First-principles data

TPSS predicts that BiSbSe2Te in R-3m, rhombohedral has a hole mass (harmonic mean over directions) of 0.152 m_e.
WC gives MgCdSi2As4 in I-4 a longitudinal speed of sound in a polycrystal of 4.922 km/s, a transverse speed of sound in a polycrystal of 2.617 km/s and an elastic Debye temperature of 301.8 K.